formula & symmetry & measured & functional & remark & result \\
\hline
Ba3PtO4 & I4/mmm, no. 139 & - & DFT-r2SCAN & - & ε_∞ 5.02; refractive index (RI) 2.24; birefringence δ 0.209; below-bandgap Fresnel reflectance 0.147; electronic polarizability volume 19.9 Å³ per formula unit; max. polar LO freq. 609 cm⁻¹ \\
NaNbS6 & Cc, no. 9 & - & DFT-r2SCAN & - & ε_∞ 5.87; ionic part of the relative permittivity 2.88; refractive index (RI) 2.42; birefringence δ 0.498; below-bandgap Fresnel reflectance 0.173; electronic polarizability volume 25.6 Å³ per formula unit \\
potassium lead sulfate & R-3m, no. 166 & refractive index = 1.712 (palmierite, at 589 nm) & DFT-HSE06 & - & ε_∞ 2.76; refractive index (RI) 1.66; birefringence δ 0.076; below-bandgap Fresnel reflectance 0.062; electronic polarizability volume 16.1 Å³ per formula unit \\
copper chromium diselenide & R3m, no. 160 & - & DFT-HSE06 & - & ε_∞ 10.7; refractive index (RI) 3.27; birefringence δ 0.166; below-bandgap Fresnel reflectance 0.283; electronic polarizability volume 13.9 Å³ per formula unit \\
tetragonal scheelite bismuth vanadate & - & BiVO4 (phase not stated): refractive index = 2.45 (at 670 nm, mean index) & DFT-r2SCAN & - & ε_∞ 6.46; ionic part of the relative permittivity 68.2; refractive index (RI) 2.54; birefringence δ 0.201; below-bandgap Fresnel reflectance 0.190; electronic polarizability volume 11.7 Å³ per formula unit \\
Sr3Mn2O7 & I4/mmm & - & r²SCAN+U and PBEsol+U & - & ε_∞ 7.50; ionic part of the relative permittivity 24.3; refractive index (RI) 2.74; birefringence δ 0.309; below-bandgap Fresnel reflectance 0.216; electronic polarizability volume 23.6 Å³ per formula unit \\
Ca11Mn2N10 & Cm, no. 8 & - & DFT-HSE06 & - & ε_∞ 5.08; refractive index (RI) 2.25; birefringence δ 0.232; below-bandgap Fresnel reflectance 0.149; electronic polarizability volume 55.6 Å³ per formula unit \\
BaAl2Si3O4N4 & Cmc21, no. 36 & - & DFT-r2SCAN & has imaginary modes & ε_∞ 3.22; refractive index (RI) 1.79; birefringence δ 0.065; below-bandgap Fresnel reflectance 0.081; electronic polarizability volume 18.7 Å³ per formula unit; max. polar LO freq. 1081 cm⁻¹ \\
Sr3MnSnO7 & I4mm, no. 107 & - & DFT-HSE06 & - & ε_∞ 4.69; refractive index (RI) 2.17; birefringence δ 0.146; below-bandgap Fresnel reflectance 0.136; electronic polarizability volume 20.9 Å³ per formula unit \\
La4Te3S4 & C2/m, no. 12 & - & DFT-HSE06 & - & ε_∞ 6.41; refractive index (RI) 2.53; birefringence δ 0.228; below-bandgap Fresnel reflectance 0.188; electronic polarizability volume 54.2 Å³ per formula unit \\
ZrSnO4 & Cmmm, no. 65 & - & DFT-HSE06 & - & ε_∞ 4.08; refractive index (RI) 2.02; birefringence δ 0.135; below-bandgap Fresnel reflectance 0.114; electronic polarizability volume 9.09 Å³ per formula unit \\
yttrium sesquichloride & C2/m, no. 12 & - & DFT-HSE06 & - & ε_∞ 6.33; refractive index (RI) 2.52; birefringence δ 0.615; below-bandgap Fresnel reflectance 0.186; electronic polarizability volume 19.5 Å³ per formula unit \\
Pb2Cu(BO3)2 & P21/c, no. 14 & - & r²SCAN and HSE06 & - & ε_∞ 4.28; ionic part of the relative permittivity 13.7; refractive index (RI) 2.07; birefringence δ 0.133; below-bandgap Fresnel reflectance 0.121; electronic polarizability volume 17.4 Å³ per formula unit \\
MnSb2S4 & C2/m, no. 12 & - & r²SCAN+rVV10 and HSE06 & - & ε_∞ 7.41; ionic part of the relative permittivity 15.4; refractive index (RI) 2.72; birefringence δ 0.594; below-bandgap Fresnel reflectance 0.214; electronic polarizability volume 28.8 Å³ per formula unit \\
MgZn2WN4 & I-42m, no. 121 & - & DFT-HSE06 & - & ε_∞ 5.48; refractive index (RI) 2.34; birefringence δ 0.129; below-bandgap Fresnel reflectance 0.161; electronic polarizability volume 14.2 Å³ per formula unit \\
La3AuGeS7 & P63, no. 173 & - & DFT-HSE06 & - & ε_∞ 6.56; refractive index (RI) 2.56; birefringence δ 0.022; below-bandgap Fresnel reflectance 0.192; electronic polarizability volume 43.5 Å³ per formula unit \\
RbLi2(BH4)3 & P6222 & - & DFT-r2SCAN & has imaginary modes & ε_∞ 2.40; refractive index (RI) 1.55; birefringence δ 0.004; below-bandgap Fresnel reflectance 0.047; electronic polarizability volume 13.6 Å³ per formula unit; max. polar LO freq. 2481 cm⁻¹ \\
NaMnAs & P4/nmm, no. 129 & - & DFT-HSE06 & - & ε_∞ 7.68; refractive index (RI) 2.77; birefringence δ 0.404; below-bandgap Fresnel reflectance 0.221; electronic polarizability volume 10.1 Å³ per formula unit \\
elpasolite Rb2NaYF6 & Fm-3m & - & DFT-r2SCAN & has imaginary modes & ε_∞ 2.06; refractive index (RI) 1.43; birefringence δ 0.000; below-bandgap Fresnel reflectance 0.032; electronic polarizability volume 10.7 Å³ per formula unit; max. polar LO freq. 492 cm⁻¹ \\
Suzuki-type Li6MgBr8 & Fm-3m & - & DFT-r2SCAN & - & ε_∞ 3.18; ionic part of the relative permittivity 8.94; refractive index (RI) 1.78; birefringence δ 0.000; below-bandgap Fresnel reflectance 0.079; electronic polarizability volume 33.2 Å³ per formula unit \\
Sr2NiN2 & I4/mmm, no. 139 & - & DFT-HSE06 & - & ε_∞ 5.52; refractive index (RI) 2.35; birefringence δ 0.424; below-bandgap Fresnel reflectance 0.162; electronic polarizability volume 13.0 Å³ per formula unit \\
monoclinic copper(II) fluoride & - & - & DFT-HSE06 & - & ε_∞ 2.51; refractive index (RI) 1.58; birefringence δ 0.097; below-bandgap Fresnel reflectance 0.051; electronic polarizability volume 2.75 Å³ per formula unit \\
Cu2Nb8O21 & C2/m, no. 12 & - & DFT-HSE06 & - & ε_∞ 6.03; refractive index (RI) 2.45; birefringence δ 0.099; below-bandgap Fresnel reflectance 0.177; electronic polarizability volume 51.0 Å³ per formula unit \\
Sn2GeF6 & P-1, no. 2 & - & DFT-r2SCAN & - & ε_∞ 3.13; ionic part of the relative permittivity 12.2; refractive index (RI) 1.77; birefringence δ 0.027; below-bandgap Fresnel reflectance 0.077; electronic polarizability volume 15.8 Å³ per formula unit \\